Calculated properties

* Cu8Sn3MoS12 (P1, no. 1): B3LYP calculated band gap 1.32 eV
* HfWO4 (P2/c, no. 13): r2SCAN+rVV10 energy of formation -2.79 eV per atom
* palmierite-type Ba3Nb2O8 (R-3m, no. 166): HSEsol net moment 0.00 μB per atom
* Ag2InGaO4 (P2/m), elements: metals: r²SCAN energy of the cheapest swap of two unlike atoms -0.20 eV